[HSE06 hybrid DFT] Sr4Li4CuAg3O8 (space group Pm): formation energy per atom = -1.65 eV/atom
[r2SCAN meta-GGA] Pt5Pd3 (space group P4/mmm), (110) surface, 7.8 Å film: E_vac − E_F = 5.43 eV